Calculated properties

Task: estimate the HSE06 result for an O vacancy (charge +1; the missing O was bonded to 3 In and 1 Ga; nearest metals In at 2.3 Å, Ga at 2.3 Å, In at 2.4 Å, In at 2.5 Å and In at 3.6 Å) in low-density amorphous InGaZnO4 (4.75 g/cm³) (remark: not checked against measurements; a learned potential made the glass).
Answer: energy above the average of the two neighbouring charge states (positive values indicate a form that is never stable) 1.62 eV